Computed values

ScZnSn (Pnma); DFT (PBEsol); atomic volume: 19.6 Å³/atom
Ga3Al2P2Sb3 (R3m); DFT (LDA); electronic DOS in a window of about ±0.4 eV centered on the Fermi energy: 0.047 states/eV per atom
BiSnAs₃S₇ (Cm); PET-MAD-S 1.6 (machine-learned potential); atomic volume: 24.4 Å³/atom
Y3Pd3Ag2 (P63/mcm), (10-11) surface, 11.0 Å film; hybrid DFT (HSE06); E_vac − EF: 3.45 eV
intermetallic BaAl₂Sn₂ (100) (P4/nmm), 10.1 Å film; hybrid DFT (HSE06) (remark: doubtful: it includes the strain energy of another functional's geometry); specific surface energy: 0.45 J/m^2
intermetallic Fe₂Mn (P-3m1); PBEsol+DMFT; largest paramagnetic-state d-shell local moment at long times: 1.536 μB; maximum equal-time d-shell moment: 2.480 μB
BaCuSb (barium copper antimonide) (P6₃/mmc); DFT (PBEsol); atomic volume: 28.0 Å³/atom
RhNiSi₂ (rhodium nickel silicide) (P4mm), Sb on the Si site (next to 4 Ni, 2 Rh and 4 Si), 1 in 16; r2SCAN+rVV10; electronic DOS in a window of about ±0.4 eV centered on the Fermi energy: 0.311 states/eV per atom
intermetallic Y₄CuIn (010) (P2₁/m), 13.9 Å film; DFT (PBEsol); electronic DOS in a window of about ±0.2 eV centered on the Fermi energy: 1.180 states/eV per atom
RhAg8 (I4/mmm), (110) surface, 12.0 Å film; LDA (VWN); calculated band-gap energy: 0.00 eV
intermetallic NbPt (P4/mmm), neutral missing Pt atom, 32-atom cell; DFT (r2SCAN); average outward displacement of the defect's nearest neighbors: -0.031 Å; displacement d_max of the most displaced host atom: 0.055 Å
CsUAuTe₃ (cesium uranium gold telluride) (Cmcm); DFT (r2SCAN); electronic DOS in a window of about ±0.4 eV centered on the Fermi energy: 0.324 states/eV per atom; spin polarization P close to the Fermi level: 89.43 %; highest spin magnetic moment among all atomic sites: 2.221 μB
IrGe₂ (iridium germanide) (Fm-3m), Sb on the Ge site, 1 in 16; DFT (r2SCAN); electronic DOS in a window of about ±0.4 eV centered on the Fermi energy: 0.389 states/eV per atom
YCo₂Si₂ (yttrium cobalt silicide) (I4/mmm), (100) face, 7.7 Å film; DFT (PBEsol); E_vac − EF: 4.30 eV
Ba2SrO3 (Fddd); DFT (r2SCAN); ΔEf: -2.81 eV per atom
defect chalcopyrite Ga₂CoS₄, In on the Co site, 20% In; r2SCAN+rVV10; total magnetic moment per cell: 11 μB; highest spin magnetic moment among all atomic sites: 2.269 μB
PtGaS (platinum gallium sulfide) (P2₁), (001) face, 8.4 Å film; DFT (LDA) (remark: doubtful); E_vac − EF: 5.23 eV
ordered Sn₀.₃₇₅Si₀.₆₂₅ (Pmm2), neutral Si antisite on the Sn site (site 1 of 3), 32-atom cell; WC; calculated energy separation between the highest filled and lowest empty states: 0.000 eV
NaLiZnSe₂ (sodium lithium zinc selenide) (C2/m); DFT (PBEsol); K0: 27 GPa
GeSi₁₂C₃ (P1), neutral missing Si atom (site 4 of 12), 32-atom cell, from the pure elements; DFT (LDA) (remark: doubtful: it includes the strain energy of another functional's geometry); ΔEf: 1.19 eV
intermetallic Ir₃Co₄Pt (P4mm), Zn on the Ir site (site 2 of 3), 16.7% Zn; BEEF-vdW; electronic DOS in a window of about ±0.4 eV centered on the Fermi energy: 1.241 states/eV per atom; spin polarization P close to the Fermi level: -27.48 %; total magnetic moment per cell: 12.49 μB; highest spin magnetic moment among all atomic sites: 1.721 μB
ZnCd₅S₄Se₂ (Pmm2), In on the Cd site (next to 2 S and 2 Se), 1 in 20; hybrid DFT (HSE06); calculated largest Eg near the Fermi energy: 1.690 eV; calculated energy separation between the highest filled and lowest empty states: 0.000 eV
Ta₂Ti₃C₅ (tantalum titanium carbide) (R-3m), neutral missing Ti atom (site 2 of 2), 40-atom cell; DFT (r2SCAN); electronic DOS in a window of about ±0.4 eV centered on the Fermi energy: 0.244 states/eV per atom
intermetallic Sc₂AgGa₂ (100) (P4/mbm), 10.1 Å film; DFT (LDA) (remark: doubtful: it includes the strain energy of another functional's geometry); specific surface energy: 1.79 J/m^2